Simulation summary

Crystal & Space group & Case & Functional & Result \\
\hline
tetragonal rubidium strontium antimonide (RbSrSb) & P4/nmm & - & PBEsol & ΔE$_{f}$ -0.76 eV per atom \\
trigonal InAl$_{5}$As$_{3}$P$_{3}$ & P3m1 & biaxial ε$_{∥}$ = -2%, (0001) plane & GFN1-xTB (tight binding) & volume 21.8 Å3/atom \\